crystal	symmetry	method	heat of formation [eV/atom]
MgCu3ZnIn	R3m, No. 160	r2SCAN	-0.18
RbBiGaF7	P-1, No. 2	r2SCAN	-2.82
Co4P6N12S	I-43m	r2SCAN	-0.50
LaRhCu4	Cmmm	r2SCAN	-0.31